DFT results

We ran DFT-PBEsol on Mn$_{W}$ (site 1 of 2) in Ta$_{3}$W$_{2}$Mo$_{2}$P$_{7}$ (space group P3m1, no. 156) (1/6 substitution) and found that its electronic DOS in a window of about ±0.4 eV centered on the Fermi energy is 0.374 states/eV per atom.